First-principles data

ωB97M-V//ωB97X-D3(BJ) predicts that the gas-phase silylation Ni(tmeda)Cl2 + SiH4 → Ni(tmeda)(SiH3)Cl + HCl (tmeda: tetramethylethylenediamine) (remark: not checked against measurements) has a ΔH_rxn at 298 K of 138.2 kJ mol⁻¹, a Gibbs free energy of reaction at 100 °C and 1 bar of 143.8 kJ mol⁻¹, a Gibbs free energy of reaction at 200 °C and 1 bar of 145.1 kJ mol⁻¹, a Gibbs free energy of reaction at 300 °C and 1 bar of 146.2 kJ mol⁻¹ and a Gibbs free energy of reaction at 400 °C and 1 bar of 147.2 kJ mol⁻¹.
CCSD(T)//ωB97X-D3(BJ) gives the vapor-phase ligand metathesis of RuHCl3 with BH3 giving RuH2Cl2 and BH2Cl (remark: not checked against measurements; a ground state's spin is unsure) a ΔH_rxn at 298 K of -95.4 kJ mol⁻¹.
PBE0-D3(BJ)//ωB97X-D3(BJ) gives the vapor-phase ligand metathesis of MoO2Cl2 with Ga(CH3)3 giving MoO2(CH3)Cl and Ga(CH3)2Cl (remark: not checked against measurements) a ΔH_rxn at 298 K of -30.9 kJ mol⁻¹.
ωB97M-V//ωB97X-D3(BJ) gives the gas-phase insertion reaction of GeH2 with NbF5 giving Nb(GeH2F)F4 (remark: this method missed its lab check on transition metals' reaction enthalpies; the bond is only partly broken in the product) a ΔH_rxn at 298 K of -82.0 kJ mol⁻¹, a Gibbs free energy of reaction at 100 °C and 1 bar of -25.9 kJ mol⁻¹, a Gibbs free energy of reaction at 200 °C and 1 bar of -11.0 kJ mol⁻¹, a Gibbs free energy of reaction at 300 °C and 1 bar of 3.7 kJ mol⁻¹ and a Gibbs free energy of reaction at 400 °C and 1 bar of 18.2 kJ mol⁻¹.
CCSD(T)//ωB97X-D3(BJ) predicts that the gas-phase protolysis NbBr5 + H2O2 → Nb(OOH)Br4 + HBr (remark: the same calculation in ωB97M-V missed its lab check on transition metals' reaction enthalpies) has a ΔH_rxn at 298 K of -29.5 kJ mol⁻¹.
r2SCAN-D4//ωB97X-D3(BJ) gives the gas-phase protolysis Pt(MeCp)(CH3)(OH)2 + H2O → Pt(MeCp)(OH)3 + CH4 (remark: the same calculation in ωB97M-V missed its lab check on transition metals' reaction enthalpies) a ΔH_rxn at 298 K of 12.1 kJ mol⁻¹.
ωB97M-V//ωB97X-D3(BJ) gives the gas-phase reaction MoCp2 + cyclo[NHSiH2NHSiH2] → MoH(cyclo[NSiH2NHSiH2])Cp2 (second reactant: a molecular model of a silazane ring of two Si; surface modeled: silicon nitride) (remark: not checked against measurements; a structure keeps a stray imaginary mode) a ΔH_rxn at 298 K of -79.0 kJ mol⁻¹, a Gibbs free energy of reaction at 100 °C and 1 bar of -9.0 kJ mol⁻¹, a Gibbs free energy of reaction at 200 °C and 1 bar of 10.4 kJ mol⁻¹, a Gibbs free energy of reaction at 300 °C and 1 bar of 29.7 kJ mol⁻¹ and a Gibbs free energy of reaction at 400 °C and 1 bar of 48.9 kJ mol⁻¹.
ωB97M-V//ωB97X-D3(BJ) gives the gas-phase reaction of IrCl(CO)3 with HN(CH3)2 to form Ir(N(CH3)2)(CO)3 by proton transfer and HCl elimination (remark: this method missed its lab check on transition metals' reaction enthalpies) a ΔH_rxn at 298 K of 101.1 kJ mol⁻¹, a Gibbs free energy of reaction at 100 °C and 1 bar of 112.5 kJ mol⁻¹, a Gibbs free energy of reaction at 200 °C and 1 bar of 115.6 kJ mol⁻¹, a Gibbs free energy of reaction at 300 °C and 1 bar of 118.5 kJ mol⁻¹ and a Gibbs free energy of reaction at 400 °C and 1 bar of 121.3 kJ mol⁻¹.
PBE0-D3(BJ)//ωB97X-D3(BJ) gives the vapor-phase ligand metathesis of Rh(CH2CHCH2)(CO)2 with GeH4 giving RhH(CO)2 and GeH3CH2CHCH2 (remark: not checked against measurements) a ΔH_rxn at 298 K of 127.8 kJ mol⁻¹.
r2SCAN-D4//ωB97X-D3(BJ) gives the gas-phase conversion of Al(CH3)3 to Al(CH3S)(CH3)2 via protonolysis by CH3SH with release of CH4 a ΔH_rxn at 298 K of -118.0 kJ mol⁻¹.
r2SCAN-D4//ωB97X-D3(BJ) gives the gas-phase conversion of SnClI to SnI2 via protonolysis by HI with release of HCl a ΔH_rxn at 298 K of -14.9 kJ mol⁻¹.
PBE0-D3(BJ)//ωB97X-D3(BJ) predicts that the gas-phase conversion of W(CH3)6 to W(CH3)5I via protonolysis by HI with release of CH4 (remark: the same calculation in ωB97M-V missed its lab check on transition metals' reaction enthalpies) has a ΔH_rxn at 298 K of -146.3 kJ mol⁻¹.
r2SCAN-D4//ωB97X-D3(BJ) predicts that the vapor-phase ligand metathesis of Ti(CH3)Cl3 with SiH(CH3)3 giving TiH(CH3)Cl2 and SiCl(CH3)3 (remark: not checked against measurements) has a ΔH_rxn at 298 K of 86.4 kJ mol⁻¹.
r2SCAN-D4//ωB97X-D3(BJ) gives the gas-phase reaction Si(CH3)2(N(CH3)2)2 + Si(NH2)(OSiH3)3 → Si(CH3)2(NH2)(N(CH3)2) + Si(OSiH3)3(N(CH3)2) (second reactant: a molecular model of an amino group on oxide; surface modeled: silicon oxynitride) (remark: not checked against measurements) a ΔH_rxn at 298 K of -0.5 kJ mol⁻¹.
ωB97M-V//ωB97X-D3(BJ) predicts that the gas-phase reaction Hf(CH3)2Cp2 + Si(NH2)4 → Hf(CH3)2(NH2)Cp + Si(NH2)3(cyclo[CHCHCHCHCH]) (second reactant: a molecular model of an amino group; surface modeled: silicon nitride) (remark: not checked against measurements) has a ΔH_rxn at 298 K of 140.6 kJ mol⁻¹, a Gibbs free energy of reaction at 100 °C and 1 bar of 115.1 kJ mol⁻¹, a Gibbs free energy of reaction at 200 °C and 1 bar of 108.8 kJ mol⁻¹, a Gibbs free energy of reaction at 300 °C and 1 bar of 102.4 kJ mol⁻¹ and a Gibbs free energy of reaction at 400 °C and 1 bar of 96.0 kJ mol⁻¹.
PBE0-D3(BJ)//ωB97X-D3(BJ) predicts that the gas-phase protolysis MoH(O)2I + H2 → MoH2(O)2 + HI (remark: the same calculation in ωB97M-V missed its lab check on transition metals' reaction enthalpies) has a ΔH_rxn at 298 K of 139.1 kJ mol⁻¹.